Calculated properties

| Formula | Space group | Functional | Magnetic moment [μB per atom] |
|---|---|---|---|
| ThCoAsH₂ | P6̄m2 | r2SCAN+rVV10 | 0.00 |
| Fe₂V₄O₁₃ | P4̄ | r2SCAN+U | 0.00 |